Calculated properties

Task: estimate the r²SCAN+U ΔSCF, scaled to measurement result for rhombohedral Ca3SiO5 in R3m.
Answer: estimated energy of Ce³⁺'s lowest 4f-5d absorption 3.01 eV